DFT results

Q: What does r2SCAN+rVV10 give for Co2RuO6 (#148)?
A: The barrier to sliding is 1.93 meV/Å².

Task: estimate the DFT (r2SCAN) result for a (116)-oriented surface of Ti6Ru3ZnAl2 (#139).
Answer: work function 4.31 eV